Computed values

When gaseous BF3(OH2)⁺ (doublet, in loosely held pieces, cation of: aquatrifluoroboron) is calculated with ωB97X-D3(BJ), the shortest B-F distance is 1.287 Å and the B-O distance is 3.551 Å.